Computed values

Compound; Case; Functional; Electronic energy of the triplet relative to the singlet [eV]; Electronic energy of the quintet relative to the singlet [eV]
gaseous Ir(OH)2⁺; singlet, cation of: dihydroxoiridium; PBE0-D3(BJ)//ωB97X-D3(BJ); 0.18; 0.43